Crystal  Space group  Functional  E_form [eV/atom]
Cs₂IrO₂Cl₄  I4/mmm  r2SCAN+rVV10  -1.4